At the PBE0-D3(BJ)//ωB97X-D3(BJ) level, the gas-phase dissociative ionization e⁻ + Ru(MeCp)(NH2) → Ru(MeCp) + NH2⁺ + 2 e⁻ (remark: not checked against measurements) shows a thermochemical threshold energy at 0 K of 15.02 eV.